DFT results

Ti6IrGe in Pm-3
functional: r2SCAN meta-GGA
calculated band gap: 0.00 eV